Calculated properties

Formula  Case  Functional  Remark  Result
m-HfO2 (111) slab in vacuum (P21/c, 6 cation layers)  bare, doped with 1 Al for Hf and 1 interstitial H per 49 Å² cell, dopants in the middle layers  PBEsol on r²SCAN+rVV10 geometries  not checked against measurements  Al solution energy with α-Al2O3 and H2O as reactants and monoclinic HfO2 as product 0.998 eV per Al; size of the change in the vacuum-level discontinuity caused by doping 0.18 eV
m-ZrO2 (111) slab in vacuum (P21/c, 6 cation layers)  bare, doped with 1 Al for Zr and 1 interstitial H per 49 Å² cell, dopants in the middle layers  r²SCAN on r²SCAN+rVV10 geometries  not checked against measurements  Al solution energy with α-Al2O3 and H2O as reactants and monoclinic ZrO2 as product 1.003 eV per Al; size of the change in the vacuum-level discontinuity caused by doping 0.17 eV